W/Re(2 ML)/Ru(0001) (single adatom, pseudomorphic film) / r2SCAN+rVV10 (remark: the added element's arrangement is assumed) / minimum adatom–Re distance in the ground-state adsorption geometry: 2.42 Å / vertical adatom height in the most favourable adsorption site, referenced to the clean surface's outermost atom: 1.91 Å / Bader charge in the most favourable adsorption site: 0.23 e / size of the adatom's Hirshfeld spin moment at its lowest-energy binding site: 0.00 Bohr magnetons / relative energy of the hcp site with respect to the fcc site: -0.310 eV